Computed values

monoclinic barium yttrium copper selenide BaYCuSe$_{3}$ in P2$_{1}$/m, (010) facet, 6.1-Å-thick slab by HSE → computed direct band gap 1.926 eV
MoPtPd, (110) film, about 11 Å thick (on the ordered crystal's own axes), with Ag for the outermost Pd by SG4 → N(E) within ~0.2 eV of E$_{F}$ 0.682 states/eV per atom
TaV2W3 in P4/mmm, neutral C interstitial, 24-atom cell by r²SCAN → N(E) within ~0.4 eV of E$_{F}$ 0.655 states/eV per atom
monoclinic molybdenum phosphide Mo$_{8}$P$_{5}$ in Pm, As$_{P}$ defect (site 3 of 5), substitution level 1/10 by GGA-PBEsol → substitutional energy 1.31 eV
monoclinic zirconium titanium vanadium selenide ZrTiVSe$_{6}$ in Cm by PBEsol+DMFT → maximum PM-phase persistent d-shell moment 1.128 Bohr magnetons, largest instantaneous d-shell moment m$_{inst}$ 2.028 Bohr magnetons, effective mass enhancement 1.810
L12 titanium trialuminide in Pm-3m, Pb$_{Ti}$ defect, dopant: Pb, 6.25% by r²SCAN → unit cell dimension a 3.980 angstrom, ⟨d⟩ from the doped site to its 12 NNs 2.902 angstrom, relative change in volume per atom 1.881 %
monoclinic calcium hexafluorotitanate (CaTiF$_{6}$) in C2/m, (100) facet, 12.3-Å-thick slab by DFT-LDA → electron affinity 4.86 eV
Mg3Ir2CuIn3 in P-62m by r²SCAN → unit cell dimension a 7.623 angstrom, lattice parameter c 3.165 angstrom
rhombohedral tin arsenide (SnAs) in R3m, freestanding sheet, N = 3 layers by DFT-LDA → cleavage energy 0.31 J/m^2
AgMnBr3 in C2/m, (010) facet, 12.2 Å thick film by r²SCAN → surface energy σ 0.16 J/m^2
beta1-trinickel silicide by optB86b-vdW → N(E) within ~0.4 eV of E$_{F}$ 0.636 states/eV per atom
orthorhombic Rh-Sn compound Rh$_{5}$Sn in Cmmm, neutral v$_{Sn}$ defect, periodic cell with 36 atoms by r2SCAN+D3(BJ)-ATM → N(E) within ~0.4 eV of E$_{F}$ 1.202 states/eV per atom
tetragonal Ta-V-Pt compound TaVPt$_{6}$ in P4/mmm, Nb$_{V}$ defect, substitution level 1/4 by r²SCAN (remark: doubtful) → N(E) within ~0.4 eV of E$_{F}$ 0.597 states/eV per atom, spin polarization around the Fermi energy 50.02 %
orthorhombic SiSSe in Cmmm by r2SCAN+D3(BJ) → unit cell dimension a 8.548 angstrom, unit-cell edge length b 9.911 angstrom, lattice parameter c 3.505 angstrom
Nb2Pd in Fmmm, (100) surface, 5.4 Å film by MACE-MPA-0 (machine-learned potential) → surface energy σ 2.21 J/m^2
cubic YPo in Fm-3m, (001) facet, 12.5-Å-thick slab by HSE → N(E) within ~0.2 eV of E$_{F}$ 0.571 states/eV per atom
orthorhombic cadmium mercury telluride CdHg$_{2}$Te$_{3}$ in Pmm2, I$_{Te}$ defect (site 2 of 4), substitution level 1/12 by HSE (remark: doubtful) → substitutional energy 0.49 eV
CaPd3Si2 in Imm2, Ta substituting for Ca (site 2 of 2), 1 in 6 by HSE → N(E) within ~0.4 eV of E$_{F}$ 0.342 states/eV per atom
monoclinic Cu$_{2}$GeSTe$_{2}$ in Cm by r²SCAN → N(E) within ~0.4 eV of E$_{F}$ 0.297 states/eV per atom
orthorhombic Mg-Rh-Sn compound Mg$_{5}$Rh$_{6}$Sn in Cmmm, (010) facet, 6.6-Å-thick slab by r2SCAN+D3(BJ) → computed electronic band gap 0.00 eV
monoclinic scandium indium gallium nitride ScInGa$_{2}$N$_{4}$ in C2/m, Si$_{Ga}$ defect, substitution level 1/8 by r²SCAN → unit cell dimension a 10.36 angstrom, unit-cell edge length b 3.107 angstrom, lattice parameter c 5.357 angstrom, ⟨d⟩ from the doped site to its 6 NNs 2.005 angstrom, relative change in volume per atom -0.665 %
V4MnMo3 in Im-3m by r²SCAN → formation energy -0.09 eV/atom
tetragonal barium cobalt nitride BaCo$_{2}$N$_{2}$ in I4/mcm, (101) facet, 7.5-Å-thick slab by r²SCAN → surface energy σ 1.12 J/m^2
orthorhombic iron cobalt nickel boride Fe$_{4}$Co$_{3}$NiB$_{4}$ in Amm2 by HISS (remark: doubtful: the cell isn't fully relaxed) → N(E) within ~0.4 eV of E$_{F}$ 0.223 states/eV per atom, spin polarization around the Fermi energy -0.23 %, maximum local spin moment 3.133 Bohr magnetons